{"formula": "Pd₅InGe", "sg": "No. 123", "case": "Au substitutional on Pd (12-fold site), 1 in 20", "xc": "r2SCAN-L", "DOS within ~0.4 eV of E_F [states/eV per atom]": 0.296}
{"formula": "Zr₃Fe₂Rh", "case": "(110)-oriented film, about 9 Å thick ({110} on the underlying cubic axes)", "xc": "PBEsol+DMFT", "computed bandgap energy [eV]": 0.00}
{"formula": "TiRhSi", "sg": "Pnma", "xc": "HSE06 hybrid DFT", "DOS within ~0.4 eV of E_F [states/eV per atom]": 0.544, "Hill-averaged shear modulus G_H [GPa]": 105.5, "VRH-averaged elastic modulus E [GPa]": 271.2, "Hill-averaged Poisson ratio": 0.285, "longitudinal wave velocity of the polycrystalline aggregate [km/s]": 7.083, "v_t (polycrystal) [km/s]": 3.884}
{"formula": "RuNi₆Zn", "sg": "No. 123", "case": "neutral Ru vacancy, 32-atom cell, from the pure elements", "xc": "MS-B86bl", "remark": "doubtful: it includes the strain energy of another functional's geometry", "E_form [eV]": 0.48}
{"formula": "AgSn₅(010)", "sg": "No. 65", "case": "14.7 Å film", "xc": "DFT-LDA", "remark": "doubtful: it includes the strain energy of another functional's geometry", "specific surface energy [J/m^2]": 0.55}
{"formula": "ZnAlNO", "sg": "Pmc21", "case": "Cl substituting for O, 1 in 8", "xc": "DFT (PBEsol)", "substitutional energy [eV]": 4.83}
{"formula": "SbSeCl", "sg": "No. 156", "case": "2D sheet, 4 layers", "xc": "rVV10", "remark": "doubtful", "vacuum work function [eV]": 4.57}
{"formula": "FeCo₅Al₄", "case": "(110)-oriented film, about 8 Å thick, with Ga for the outermost Al", "xc": "DFT (PBEsol)", "DOS within ~0.2 eV of E_F [states/eV per atom]": 0.697, "spin polarisation in the vicinity of the Fermi level [%]": -16.62, "highest spin moment of any atom [μB]": 2.853}
{"formula": "KAgSe", "sg": "No. 129", "xc": "HSEsol", "computed bandgap energy [eV]": 1.27}
{"formula": "Ta₆WMo₅", "sg": "No. 12", "case": "Hf substitutional on Mo (site 3 of 3), 1 in 10", "xc": "optPBE-vdW", "DOS within ~0.4 eV of E_F [states/eV per atom]": 0.790}
{"formula": "Ta2W2O11", "sg": "R-3m", "xc": "rVV10", "average electron effective mass [m₀]": 0.71}
{"formula": "TaPtS₂Se₂", "sg": "No. 8", "case": "2D sheet, 1 layer", "xc": "BEEF-vdW", "ΔH_f [eV/atom]": -0.53}